Relaxed structures from a DFT study of B substituting for Si at the coincidence interface of Pnma NiSi(010) with Ta-terminated WC-type TaN(0001)

They can include metastable forms and reference structures, such as a clean host or a free molecule. Learned potentials proposed many of the starting structures, and made any amorphous part.

A periodic cell (BN57Ni72Si71Ta76), relaxed in r2SCAN with the first 58 atoms held:
277
Lattice="5.1101 5.5699 0 -15.3303 11.1397 0 -0.7997 1.3897 23.2833" pbc="T T T"
Ni -5.706 10.782 0.133
Si 3.203 4.311 0.188
Ni 1.537 6.147 0.25
Si -11.714 9.911 0.244
Ni -13.407 11.469 0.21
Si -9.02 13.521 0.212
Ni -1.057 0.913 0.331
Si 0.641 2.353 0.281
Si -1.726 4.547 0.31
Si -9.802 7.371 0.289
Si -7.123 8.72 0.261
Ni -8.191 11.133 0.304
Ni -10.764 12.067 0.304
Ni -5.947 6.6 0.428
Ni -0.877 6.773 0.406
Si -4.217 8.342 0.368
Si -1.801 9.191 0.352
Ni -3.2 11.145 0.428
Ni -3.438 6.082 0.469
Si 0.846 8.458 0.471
N -1.903 2.437 19.924
N 2.139 5.364 19.903
N 0.242 7.666 19.917
N -12.416 11.509 19.925
N -9.488 11.824 19.906
N -6.497 12.125 19.926
N -14.309 13.854 19.919
N -11.359 14.149 19.904
N -8.415 14.457 19.9
N -10.294 16.795 19.917
N -3.801 4.75 19.964
N -0.84 5.051 19.951
N -5.695 7.109 19.98
N -2.747 7.384 19.996
N -10.554 9.184 19.959
N -7.588 9.476 19.951
N -4.634 9.766 19.971
N -1.7 10.045 20.001
N -3.565 12.411 19.983
Ta 1.862 7.042 21.324
Ta -7.904 11.197 21.326
Ta -9.766 13.466 21.331
Ta -0.34 1.745 21.382
Ta 0.819 4.392 21.363
Ta -4.139 6.348 21.449
Ta -1.116 6.737 21.421
Ta -5.986 8.781 21.414
Ta -0.087 9.301 21.376
Ta -4.951 11.445 21.409
Ta -12.706 13.131 21.354
Ta -6.839 13.784 21.362
Ta -11.604 15.769 21.408
Ta -8.736 16.132 21.385
Ta -2.147 4.115 21.474
Ta -7.13 6.185 21.466
Ta -8.928 8.512 21.467
Ta -3.072 9.076 21.471
Ta -10.824 10.837 21.452
Si -7.127 12.45 1.821
Si -12.498 12.692 1.842
Ni -10.802 14.215 1.753
Si -9.953 16.367 1.759
Ni -0.769 3.132 1.948
Ni 1.791 3.697 1.907
Si 0.154 5.328 1.935
Si -9.845 10.745 1.924
Ni -8.216 14.815 1.865
Si 2.628 7.194 1.963
Ni -10.762 8.611 1.976
Si -4.963 5.361 2.096
Si -7.439 6.947 2.13
Ni -5.739 8.578 2.131
Ni -3.235 3.873 2.153
Si -2.334 7.125 2.172
Ni -0.637 8.675 2.225
Ni -8.218 9.19 2.2
Si -4.828 10.762 2.184
Ni -3.168 9.278 2.258
Ni -0.747 0.914 3.479
Si 3.502 4.282 3.481
Ni -13.488 11.378 3.523
Ni -10.896 12.078 3.515
Si -9.215 13.586 3.506
Si 0.936 2.42 3.56
Ni 1.815 5.841 3.634
Si -11.783 9.879 3.582
Ni -8.333 11.392 3.627
Si -1.572 4.369 3.722
Si -9.272 7.954 3.731
Ni -3.286 5.847 3.824
Ni -0.709 6.535 3.77
Si 0.977 8.054 3.797
Si -6.67 9.826 3.8
Ni -5.825 12.031 3.78
Ni -5.837 6.498 3.881
Si -4.173 8.018 3.856
Si -1.564 9.895 3.879
Ni -3.275 11.354 3.851
Ni 1.947 3.693 5.237
Si -10.006 10.785 5.228
Si -12.523 12.648 5.186
Ni -10.843 14.171 5.189
Ni -8.303 14.85 5.23
Si -9.989 16.359 5.168
Ni -0.59 3.035 5.282
Si 2.855 7.086 5.278
Ni -10.881 8.607 5.336
Si -7.47 12.686 5.295
Ni -3.139 3.724 5.442
Si 0.298 5.234 5.361
Ni -8.32 9.262 5.357
Si -4.871 10.723 5.446
Si -4.85 5.223 5.518
Si -7.437 7.075 5.505
Si -2.281 7.096 5.475
Ni -5.742 8.571 5.541
Ni -0.596 8.613 5.512
Ni -3.171 9.249 5.533
Ni -0.658 0.884 6.895
Ni -13.501 11.394 6.861
Ni -8.444 11.375 6.907
Ni -10.964 12.051 6.886
Si -9.262 13.606 6.939
Si -11.78 15.38 6.905
Si 0.972 2.461 6.968
Si -1.444 4.325 7.02
Ni 1.945 5.817 6.971
Si -9.306 7.978 7.018
Si -11.871 9.852 7.004
Ni -5.861 12.051 6.982
Ni -3.197 5.789 7.123
Ni -0.599 6.501 7.079
Si 1.085 8.014 7.133
Si -6.788 9.85 7.125
Ni -3.288 11.34 7.147
Ni -5.825 6.475 7.199
Si -4.129 7.988 7.236
Si -1.577 9.839 7.233
Si -7.474 12.61 8.516
Ni -10.851 14.096 8.533
Si -9.969 16.27 8.523
Ni 2.027 3.644 8.618
Si 3.028 7.018 8.638
Ni -8.411 9.205 8.647
Si -9.975 10.894 8.604
Si -12.532 12.57 8.586
Ni -0.457 3.196 8.708
Ni -2.982 3.715 8.723
Si -2.184 6.997 8.745
Ni -10.926 8.605 8.669
Si -4.949 10.857 8.72
Si -4.796 5.19 8.818
Si 0.533 5.333 8.777
Si -7.51 7.09 8.826
Ni -5.819 8.607 8.801
Ni -0.48 8.556 8.818
Ni -8.314 14.748 8.772
Ni -3.204 9.262 8.896
Ni -13.589 11.377 10.211
Ni -10.969 12.132 10.347
Ni -3.227 5.633 10.438
Ni -5.858 6.517 10.435
Si -11.903 9.914 10.426
Si 0.982 2.499 10.487
Si -1.159 4.683 10.51
Ni 2.317 5.561 10.459
Si -9.816 7.625 10.521
Ni -6.54 11.919 10.508
Si -8.722 12.722 10.53
Si -11.922 14.515 10.524
Ni 0.129 6.635 10.585
Si -4.236 7.952 10.591
Si -7.321 9.686 10.607
Si -1.473 9.982 10.61
Ni -3.209 11.497 10.558
Si -10.765 17.061 10.626
Ni -1.724 2.408 10.667
Si 1.159 8.725 10.672
Ni -9.696 9.875 10.685
Ni -5.053 9.98 10.741
Ni -2.028 7.839 10.782
B -8.537 14.715 11.035
Ta -6.777 13.844 12.621
Ta 0.706 4.419 12.671
Ta 1.775 7.004 12.716
Ta -3.08 9.169 12.748
Ta -13.843 10.603 12.741
Ta -7.873 11.189 12.718
Ta -12.741 13.198 12.657
Ta -9.793 13.579 12.686
Ta -0.361 1.797 12.793
Ta -2.319 4.09 12.765
Ta -7.044 6.125 12.779
Ta -4.11 6.436 12.778
Ta -1.2 6.643 12.784
Ta -8.832 8.524 12.761
Ta -5.973 8.76 12.761
Ta -0.13 9.347 12.777
Ta -10.82 10.924 12.756
Ta -4.926 11.49 12.756
Ta -11.685 15.868 12.771
N -8.393 14.487 14.143
N -1.963 2.424 14.204
N 1.005 2.749 14.187
N -3.868 4.773 14.239
N -0.894 5.046 14.212
N 2.059 5.375 14.18
N -8.655 6.845 14.225
N -5.702 7.118 14.24
N -2.779 7.426 14.216
N 0.171 7.683 14.203
N -10.533 9.212 14.156
N -7.557 9.498 14.209
N -4.657 9.787 14.213
N -1.708 10.062 14.241
N -12.431 11.54 14.183
N -9.466 11.852 14.182
N -6.507 12.146 14.173
N -11.387 14.181 14.168
N -10.303 16.819 14.213
Ta -0.344 1.755 15.63
Ta -2.237 4.087 15.641
Ta 0.727 4.388 15.605
Ta -1.164 6.725 15.645
Ta 1.798 7.024 15.618
Ta -8.938 8.511 15.63
Ta -5.987 8.798 15.648
Ta -13.786 10.56 15.611
Ta -10.823 10.857 15.609
Ta -7.861 11.158 15.607
Ta -4.908 11.443 15.636
Ta -12.713 13.192 15.598
Ta -9.748 13.495 15.593
Ta -6.782 13.793 15.585
Ta -11.643 15.827 15.619
Ta -7.067 6.155 15.664
Ta -4.115 6.438 15.66
Ta -3.04 9.081 15.654
Ta -0.087 9.363 15.651
N -12.431 11.528 17.05
N -9.473 11.826 17.047
N -11.359 14.163 17.042
N -8.396 14.464 17.037
N -1.949 2.434 17.067
N -3.837 4.771 17.095
N -0.876 5.064 17.078
N 2.083 5.362 17.05
N -5.714 7.124 17.105
N -2.764 7.414 17.102
N 0.195 7.705 17.078
N -10.551 9.19 17.055
N -7.592 9.482 17.073
N -4.636 9.769 17.093
N -1.686 10.053 17.107
N -6.514 12.128 17.053
N -3.558 12.414 17.092
N -14.316 13.872 17.052
N -10.282 16.799 17.058
Ta -0.331 1.75 18.501
Ta -2.213 4.088 18.535
Ta 0.748 4.383 18.501
Ta -1.143 6.721 18.532
Ta 1.825 7.021 18.493
Ta -8.938 8.502 18.534
Ta -5.983 8.786 18.539
Ta -0.067 9.359 18.533
Ta -10.824 10.839 18.511
Ta -7.864 11.138 18.493
Ta -4.905 11.431 18.529
Ta -12.706 13.181 18.487
Ta -9.75 13.48 18.475
Ta -6.787 13.781 18.496
Ta -11.629 15.819 18.497
Ta -8.67 16.115 18.496
Ta -7.061 6.145 18.559
Ta -4.101 6.429 18.555
Ta -3.026 9.07 18.559

A periodic cell (BN57Ni72Si71Ta76), relaxed in r2SCAN with the first 58 atoms held:
277
Lattice="5.1101 5.5699 0 -15.3303 11.1397 0 -0.7997 1.3897 23.2833" pbc="T T T"
Ni -5.706 10.782 0.133
Si 3.203 4.311 0.188
Ni 1.537 6.147 0.25
Si -11.714 9.911 0.244
Ni -13.407 11.469 0.21
Si -9.02 13.521 0.212
Ni -1.057 0.913 0.331
Si 0.641 2.353 0.281
Si -1.726 4.547 0.31
Si -9.802 7.371 0.289
Si -7.123 8.72 0.261
Ni -8.191 11.133 0.304
Ni -10.764 12.067 0.304
Ni -5.947 6.6 0.428
Ni -0.877 6.773 0.406
Si -4.217 8.342 0.368
Si -1.801 9.191 0.352
Ni -3.2 11.145 0.428
Ni -3.438 6.082 0.469
Si 0.846 8.458 0.471
N -1.903 2.437 19.924
N 2.139 5.364 19.903
N 0.242 7.666 19.917
N -12.416 11.509 19.925
N -9.488 11.824 19.906
N -6.497 12.125 19.926
N -14.309 13.854 19.919
N -11.359 14.149 19.904
N -8.415 14.457 19.9
N -10.294 16.795 19.917
N -3.801 4.75 19.964
N -0.84 5.051 19.951
N -5.695 7.109 19.98
N -2.747 7.384 19.996
N -10.554 9.184 19.959
N -7.588 9.476 19.951
N -4.634 9.766 19.971
N -1.7 10.045 20.001
N -3.565 12.411 19.983
Ta 1.862 7.042 21.324
Ta -7.904 11.197 21.326
Ta -9.766 13.466 21.331
Ta -0.34 1.745 21.382
Ta 0.819 4.392 21.363
Ta -4.139 6.348 21.449
Ta -1.116 6.737 21.421
Ta -5.986 8.781 21.414
Ta -0.087 9.301 21.376
Ta -4.951 11.445 21.409
Ta -12.706 13.131 21.354
Ta -6.839 13.784 21.362
Ta -11.604 15.769 21.408
Ta -8.736 16.132 21.385
Ta -2.147 4.115 21.474
Ta -7.13 6.185 21.466
Ta -8.928 8.512 21.467
Ta -3.072 9.076 21.471
Ta -10.824 10.837 21.452
Si -9.959 16.362 1.748
Si -7.118 12.441 1.808
Si -12.507 12.699 1.836
Ni -10.804 14.211 1.752
Ni -0.782 3.139 1.944
Ni 1.776 3.705 1.897
Si 0.141 5.335 1.933
Si -9.848 10.735 1.914
Ni -8.22 14.813 1.862
Si 2.615 7.205 1.956
Ni -10.769 8.607 1.974
Si -4.976 5.374 2.106
Si -7.448 6.935 2.135
Ni -5.748 8.575 2.135
Ni -3.25 3.885 2.152
Si -2.348 7.133 2.17
Ni -0.652 8.687 2.227
Ni -8.226 9.178 2.199
Si -4.843 10.76 2.187
Ni -3.182 9.28 2.263
Ni -0.767 0.922 3.455
Si 0.916 2.423 3.544
Si 3.479 4.299 3.454
Ni -13.505 11.375 3.505
Ni -10.907 12.073 3.496
Si -9.216 13.574 3.499
Ni 1.793 5.851 3.622
Si -11.799 9.875 3.576
Ni -8.341 11.383 3.611
Si -1.591 4.385 3.715
Si -9.285 7.943 3.726
Ni -3.308 5.86 3.826
Ni -0.73 6.55 3.767
Si 0.958 8.065 3.793
Si -6.685 9.816 3.811
Ni -5.843 12.021 3.774
Ni -5.861 6.507 3.896
Si -4.203 8.033 3.872
Si -1.588 9.901 3.886
Ni -3.303 11.352 3.87
Ni -10.879 14.175 5.137
Si -10.018 16.361 5.139
Ni 1.921 3.704 5.213
Si -10.006 10.776 5.202
Si -12.556 12.656 5.152
Ni -8.328 14.839 5.228
Ni -0.611 3.048 5.264
Si 2.833 7.1 5.26
Ni -10.895 8.585 5.316
Si -7.481 12.649 5.31
Ni -3.159 3.734 5.436
Si 0.276 5.246 5.351
Ni -8.344 9.244 5.368
Si -4.873 5.229 5.524
Si -7.47 7.071 5.529
Si -2.305 7.111 5.476
Ni -0.618 8.621 5.513
Ni -3.211 9.262 5.547
Si -4.926 10.749 5.491
Ni -5.784 8.586 5.576
Ni -13.517 11.397 6.817
Ni -11 12.052 6.835
Si -9.341 13.563 6.842
Ni -0.688 0.905 6.859
Si 0.956 2.464 6.942
Si -11.815 9.87 6.933
Ni -8.512 11.368 6.948
Si -11.808 15.385 6.871
Si -1.461 4.331 7.009
Ni 1.923 5.827 6.955
Si -9.378 7.965 7.039
Ni -3.216 5.793 7.118
Ni -0.617 6.507 7.075
Si 1.069 8.019 7.127
Ni -5.956 12.04 7.07
Ni -5.851 6.474 7.212
Si -4.156 7.991 7.247
Si -6.868 9.846 7.176
Si -1.6 9.837 7.239
Ni -3.324 11.333 7.164
Ni -8.357 14.876 8.381
Si -12.54 12.572 8.536
Ni -10.874 14.116 8.5
Si -10.013 16.325 8.48
Ni 2.009 3.646 8.599
Si 3.02 7.023 8.628
Si -10.124 10.839 8.604
Si -7.689 12.701 8.616
Ni -0.469 3.204 8.693
Ni -2.991 3.716 8.713
Si -2.206 6.998 8.739
Ni -11.009 8.545 8.676
Ni -8.513 9.159 8.728
Si -4.974 10.841 8.742
Si -4.807 5.182 8.818
Si 0.529 5.342 8.773
Si -7.536 7.069 8.842
Ni -0.492 8.549 8.819
Ni -5.857 8.597 8.811
Ni -3.222 9.259 8.903
Ni -13.55 11.356 10.162
Ni -3.236 5.62 10.439
Ni 2.35 5.561 10.443
Ni -5.867 6.503 10.435
Ni -11.147 12.099 10.374
Si 0.972 2.499 10.469
Si -1.156 4.687 10.508
Si -9.793 7.628 10.466
Ni -6.525 11.933 10.488
Si -11.915 14.5 10.506
Ni 0.146 6.632 10.591
Si -4.247 7.944 10.594
Si -7.382 9.684 10.632
Si -1.478 9.968 10.611
Ni -3.224 11.468 10.572
Si -8.883 12.058 10.616
Si -8.483 14.604 10.602
Si -10.719 17.059 10.631
Ni -1.71 2.405 10.664
Si 1.173 8.719 10.67
Ni -9.954 9.859 10.688
Ni -2.036 7.823 10.781
Ni -5.09 9.959 10.756
B -12.028 10.273 11.04
Ta -12.723 13.203 12.649
Ta -9.735 13.544 12.648
Ta -6.715 13.873 12.59
Ta 0.724 4.416 12.664
Ta 1.791 6.997 12.713
Ta -3.074 9.159 12.75
Ta -13.828 10.597 12.719
Ta -0.344 1.791 12.791
Ta -2.307 4.084 12.763
Ta -7.036 6.116 12.781
Ta -4.103 6.431 12.779
Ta -1.191 6.638 12.783
Ta -8.841 8.523 12.757
Ta -5.974 8.752 12.766
Ta -0.12 9.34 12.774
Ta -10.763 10.949 12.811
Ta -7.818 11.176 12.78
Ta -4.909 11.485 12.757
Ta -11.668 15.852 12.758
N -8.364 14.495 14.132
N -1.951 2.42 14.2
N 1.021 2.745 14.183
N -3.858 4.768 14.237
N -0.882 5.042 14.209
N 2.075 5.37 14.176
N -8.641 6.843 14.225
N -5.693 7.113 14.242
N -2.769 7.42 14.217
N 0.182 7.677 14.2
N -10.51 9.219 14.168
N -7.543 9.486 14.224
N -4.647 9.783 14.213
N -1.698 10.055 14.24
N -12.411 11.536 14.179
N -9.408 11.859 14.219
N -6.475 12.155 14.185
N -11.362 14.173 14.155
N -10.279 16.814 14.201
Ta -0.331 1.752 15.626
Ta -2.227 4.082 15.638
Ta 0.739 4.384 15.601
Ta -1.154 6.72 15.643
Ta 1.809 7.02 15.615
Ta -8.923 8.508 15.635
Ta -0.077 9.358 15.649
Ta -13.77 10.561 15.603
Ta -10.801 10.86 15.626
Ta -7.839 11.157 15.629
Ta -4.893 11.441 15.64
Ta -12.696 13.191 15.593
Ta -9.726 13.5 15.588
Ta -6.764 13.797 15.584
Ta -11.629 15.823 15.61
Ta -7.057 6.15 15.665
Ta -4.105 6.433 15.66
Ta -5.974 8.792 15.654
Ta -3.031 9.076 15.654
N 2.092 5.359 17.047
N -12.422 11.529 17.049
N -14.307 13.87 17.049
N -11.349 14.163 17.038
N -8.385 14.467 17.035
N -1.941 2.431 17.064
N -3.83 4.767 17.095
N -0.868 5.061 17.076
N -5.706 7.12 17.107
N -2.756 7.411 17.102
N 0.203 7.701 17.077
N -10.539 9.189 17.061
N -7.581 9.478 17.081
N -4.626 9.766 17.096
N -1.679 10.049 17.107
N -9.459 11.83 17.055
N -6.499 12.13 17.061
N -3.548 12.412 17.095
N -10.273 16.797 17.053
Ta -0.327 1.749 18.498
Ta -2.209 4.086 18.534
Ta 0.752 4.382 18.499
Ta -1.139 6.719 18.531
Ta 1.829 7.019 18.491
Ta -8.933 8.501 18.537
Ta -5.978 8.783 18.541
Ta -0.063 9.357 18.532
Ta -10.819 10.84 18.514
Ta -7.858 11.138 18.498
Ta -4.9 11.43 18.531
Ta -12.701 13.182 18.485
Ta -9.744 13.482 18.475
Ta -6.781 13.782 18.497
Ta -11.625 15.819 18.493
Ta -8.665 16.116 18.494
Ta -7.056 6.143 18.559
Ta -4.097 6.426 18.555
Ta -3.021 9.068 18.56

A periodic cell (BN57Ni72Si71Ta76), relaxed in r2SCAN with the first 58 atoms held:
277
Lattice="5.1101 5.5699 0 -15.3303 11.1397 0 -0.7997 1.3897 23.2833" pbc="T T T"
Ni -5.706 10.782 0.133
Si 3.203 4.311 0.188
Ni 1.537 6.147 0.25
Si -11.714 9.911 0.244
Ni -13.407 11.469 0.21
Si -9.02 13.521 0.212
Ni -1.057 0.913 0.331
Si 0.641 2.353 0.281
Si -1.726 4.547 0.31
Si -9.802 7.371 0.289
Si -7.123 8.72 0.261
Ni -8.191 11.133 0.304
Ni -10.764 12.067 0.304
Ni -5.947 6.6 0.428
Ni -0.877 6.773 0.406
Si -4.217 8.342 0.368
Si -1.801 9.191 0.352
Ni -3.2 11.145 0.428
Ni -3.438 6.082 0.469
Si 0.846 8.458 0.471
N -1.903 2.437 19.924
N 2.139 5.364 19.903
N 0.242 7.666 19.917
N -12.416 11.509 19.925
N -9.488 11.824 19.906
N -6.497 12.125 19.926
N -14.309 13.854 19.919
N -11.359 14.149 19.904
N -8.415 14.457 19.9
N -10.294 16.795 19.917
N -3.801 4.75 19.964
N -0.84 5.051 19.951
N -5.695 7.109 19.98
N -2.747 7.384 19.996
N -10.554 9.184 19.959
N -7.588 9.476 19.951
N -4.634 9.766 19.971
N -1.7 10.045 20.001
N -3.565 12.411 19.983
Ta 1.862 7.042 21.324
Ta -7.904 11.197 21.326
Ta -9.766 13.466 21.331
Ta -0.34 1.745 21.382
Ta 0.819 4.392 21.363
Ta -4.139 6.348 21.449
Ta -1.116 6.737 21.421
Ta -5.986 8.781 21.414
Ta -0.087 9.301 21.376
Ta -4.951 11.445 21.409
Ta -12.706 13.131 21.354
Ta -6.839 13.784 21.362
Ta -11.604 15.769 21.408
Ta -8.736 16.132 21.385
Ta -2.147 4.115 21.474
Ta -7.13 6.185 21.466
Ta -8.928 8.512 21.467
Ta -3.072 9.076 21.471
Ta -10.824 10.837 21.452
Si -7.141 12.465 1.821
Si -12.505 12.713 1.831
Ni -10.802 14.226 1.751
Si -9.955 16.378 1.759
Ni 1.778 3.719 1.898
Si 0.142 5.347 1.937
Si -9.843 10.757 1.927
Ni -8.219 14.827 1.865
Ni -0.777 3.151 1.951
Si 2.619 7.219 1.954
Ni -10.765 8.623 1.975
Ni -3.251 3.903 2.145
Si -4.978 5.393 2.112
Si -7.448 6.961 2.131
Ni -5.748 8.612 2.132
Si -2.357 7.16 2.16
Ni -0.655 8.709 2.226
Ni -8.217 9.21 2.206
Si -4.842 10.797 2.19
Ni -3.187 9.309 2.262
Ni -0.761 0.947 3.462
Si 3.484 4.321 3.458
Ni -13.493 11.408 3.515
Ni -10.904 12.105 3.501
Si -9.215 13.606 3.51
Si 0.926 2.451 3.556
Ni 1.795 5.877 3.623
Si -11.787 9.907 3.576
Ni -8.344 11.419 3.642
Si -1.597 4.42 3.706
Si -9.286 7.989 3.738
Ni -3.313 5.895 3.817
Ni -0.735 6.581 3.758
Si 0.952 8.094 3.788
Si -6.683 9.857 3.818
Ni -5.843 12.067 3.772
Ni -5.864 6.548 3.894
Si -4.206 8.071 3.874
Si -1.593 9.94 3.879
Ni -3.305 11.395 3.871
Si -10.004 16.399 5.146
Ni 1.93 3.744 5.224
Si 2.819 7.152 5.246
Si -10.015 10.838 5.237
Si -12.533 12.695 5.168
Ni -10.862 14.217 5.161
Ni -8.315 14.886 5.224
Ni -0.615 3.096 5.255
Si 0.27 5.286 5.348
Ni -10.894 8.642 5.336
Si -7.465 12.704 5.325
Ni -3.168 3.777 5.426
Ni -8.35 9.3 5.375
Si -4.876 5.272 5.521
Si -7.47 7.122 5.527
Si -2.315 7.159 5.466
Ni -0.624 8.666 5.503
Ni -3.215 9.311 5.544
Si -4.928 10.809 5.504
Ni -5.779 8.636 5.582
Ni -0.696 0.978 6.825
Ni -13.505 11.446 6.841
Si 0.95 2.519 6.935
Ni 1.913 5.881 6.94
Ni -10.984 12.119 6.899
Si -9.316 13.656 6.891
Si -11.798 15.443 6.887
Si -1.483 4.392 6.993
Si -11.822 9.918 6.965
Ni -8.486 11.438 6.951
Ni -3.221 5.854 7.116
Ni -0.635 6.572 7.067
Si -9.375 8.014 7.051
Si 1.037 8.084 7.13
Ni -5.943 12.092 7.123
Ni -5.842 6.524 7.198
Si -6.859 9.899 7.166
Si -1.605 9.899 7.229
Ni -3.329 11.388 7.164
Si -4.136 8.05 7.268
Ni -8.334 14.95 8.539
Si -10.023 16.449 8.451
Ni 1.986 3.724 8.576
Si 2.99 7.097 8.599
Si -10.043 10.899 8.616
Si -12.555 12.657 8.569
Si -7.649 12.743 8.639
Ni -10.849 14.216 8.599
Ni -0.496 3.263 8.663
Ni -3.023 3.781 8.7
Si 0.483 5.414 8.746
Ni -5.855 8.639 8.743
Ni -8.475 9.192 8.705
Si -4.811 5.297 8.847
Si -2.208 7.05 8.767
Si -7.493 7.099 8.845
Ni -11.025 8.656 8.78
Ni -0.534 8.656 8.843
Si -4.947 10.84 8.78
Ni -3.165 9.315 8.908
Ni -13.662 11.484 10.181
Ni 2.231 5.642 10.412
Ni -3.219 5.663 10.447
Ni -11.097 12.151 10.361
Si 0.855 2.579 10.464
Si -1.156 4.731 10.504
Ni -5.762 6.679 10.519
Si -9.758 7.676 10.484
Si -12.051 9.951 10.517
Ni -6.428 11.896 10.504
Si -12.091 14.592 10.498
Si -9.49 14.722 10.489
Ni -1.751 2.48 10.642
Si 4.465 6.002 10.582
Ni 0.03 6.745 10.559
Si -7.263 9.666 10.605
Si -1.454 10.038 10.628
Ni -3.207 11.507 10.569
Si -8.787 12.164 10.642
Si 1.159 8.795 10.665
Ni -4.951 9.787 10.742
Ni -9.71 9.946 10.703
Ni -2.236 7.882 10.81
B -4.276 7.956 10.995
Ta 0.716 4.402 12.647
Ta -12.731 13.172 12.627
Ta 1.786 6.994 12.692
Ta -13.789 10.519 12.69
Ta -4.897 11.457 12.749
Ta -9.743 13.471 12.723
Ta -6.7 13.787 12.65
Ta -11.653 15.83 12.73
Ta -0.35 1.758 12.779
Ta -2.3 4.081 12.762
Ta -7.024 6.113 12.793
Ta -4.097 6.425 12.777
Ta -1.201 6.644 12.768
Ta -8.815 8.495 12.768
Ta -5.957 8.74 12.777
Ta -3.077 9.155 12.765
Ta -0.123 9.326 12.776
Ta -10.802 10.9 12.766
Ta -7.828 11.144 12.777
N -1.948 2.407 14.187
N 1.021 2.728 14.165
N -3.855 4.754 14.237
N -0.882 5.035 14.198
N 2.085 5.354 14.153
N -8.64 6.824 14.23
N -5.684 7.104 14.248
N -2.771 7.417 14.217
N 0.185 7.665 14.196
N -10.506 9.178 14.173
N -7.538 9.465 14.236
N -4.64 9.767 14.225
N -1.691 10.048 14.249
N -12.423 11.506 14.159
N -9.434 11.812 14.208
N -6.473 12.119 14.194
N -11.363 14.146 14.152
N -8.356 14.45 14.155
N -10.27 16.787 14.181
Ta -0.329 1.736 15.613
Ta -2.222 4.071 15.633
Ta 0.743 4.372 15.588
Ta -1.149 6.71 15.638
Ta 1.814 7.007 15.604
Ta -8.922 8.491 15.641
Ta -0.072 9.348 15.649
Ta -10.809 10.834 15.617
Ta -7.843 11.134 15.632
Ta -4.891 11.424 15.644
Ta -12.7 13.173 15.582
Ta -9.733 13.474 15.6
Ta -6.767 13.773 15.595
Ta -11.627 15.807 15.598
Ta -8.66 16.108 15.595
Ta -7.052 6.139 15.671
Ta -4.099 6.422 15.661
Ta -5.972 8.78 15.661
Ta -3.025 9.067 15.662
N 2.095 5.349 17.039
N -12.425 11.515 17.042
N -14.306 13.86 17.04
N -11.352 14.151 17.033
N -8.387 14.453 17.038
N -10.273 16.786 17.044
N -1.938 2.421 17.058
N -3.825 4.758 17.095
N -0.864 5.053 17.07
N -5.702 7.112 17.111
N -2.752 7.402 17.104
N 0.208 7.692 17.074
N -10.541 9.177 17.063
N -7.581 9.468 17.086
N -4.624 9.758 17.101
N -1.674 10.042 17.112
N -9.466 11.812 17.055
N -6.501 12.115 17.066
N -3.547 12.402 17.1
Ta -0.325 1.743 18.493
Ta -2.206 4.081 18.531
Ta 0.754 4.377 18.494
Ta -1.136 6.714 18.529
Ta 1.831 7.014 18.487
Ta -8.934 8.495 18.539
Ta -5.977 8.778 18.544
Ta -0.06 9.351 18.532
Ta -10.821 10.833 18.513
Ta -7.859 11.131 18.5
Ta -4.9 11.424 18.534
Ta -12.702 13.175 18.481
Ta -9.746 13.475 18.476
Ta -6.783 13.775 18.5
Ta -11.624 15.813 18.489
Ta -8.666 16.11 18.491
Ta -7.055 6.138 18.562
Ta -4.094 6.422 18.555
Ta -3.019 9.063 18.562
